DFT results

orthorhombic LaFeO3 (space group Pnma); HSE06 hybrid DFT; calculated smallest direct gap: 3.66 eV
tetragonal CaO2 (space group I4/mmm, No. 139); HSE06 hybrid DFT; calculated smallest direct gap: 5.05 eV
triclinic SbI3Br2Cl6 (space group P-1, No. 2); HSE06 hybrid DFT; calculated smallest direct gap: 1.83 eV
Sr2MgFeSi4O12 (space group I4); HSE06 hybrid DFT; calculated smallest direct gap: 4.48 eV